Simulation summary

We ran PW91 on bcc In and found that its mean density of states in a window of roughly ±0.2 eV centred on EF is 0.467 states/eV per atom and its average vF is 15.02 10⁵ m/s. We ran WC on ZrOs in Pm3̄m and found that its mean density of states in a window of roughly ±0.2 eV centred on EF is 0.202 states/eV per atom and its average vF is 9.112 10⁵ m/s. When WMoIn2As2 in C2/m is calculated with RPBE, the mean density of states in a window of roughly ±0.2 eV centred on EF is 0.698 states/eV per atom. When a (101)-oriented surface of Th₂Ga in I4/mcm (slab thickness = 9.1 Å) is calculated with DFT (PBEsol), the mean density of states in a window of roughly ±0.2 eV centred on EF is 1.160 states/eV per atom. We ran r2SCAN+D3(BJ) on a (100) film of Hf₂Pd (roughly 8 Å in thickness, outermost Pd sites occupied by Ag) and found that its mean density of states in a window of roughly ±0.2 eV centred on EF is 0.911 states/eV per atom. When a (110) film of MnNi2Si (about 8 Å thick, with Fe for the outermost Mn) is calculated with DFT-LDA, the mean density of states in a window of roughly ±0.2 eV centred on EF is 0.908 states/eV per atom, the spin polarisation in the vicinity of the Fermi level is -40.20 % and the largest local magnetic moment (spin contribution) is 3.052 μB. When a (0001)-oriented surface of hcp Fe (slab thickness = 21.1 Å) is calculated with DFT (PBEsol) (remark: doubtful), the mean density of states in a window of roughly ±0.2 eV centred on EF is 1.378 states/eV per atom. We ran DFT (PBE) on a (101̄1)-oriented surface of CoAl₄ in R3̄m (slab thickness = 4.9 Å) and found that its mean density of states in a window of roughly ±0.2 eV centred on EF is 0.535 states/eV per atom, its spin polarisation in the vicinity of the Fermi level is -0.84 % and its largest local magnetic moment (spin contribution) is 0.883 μB.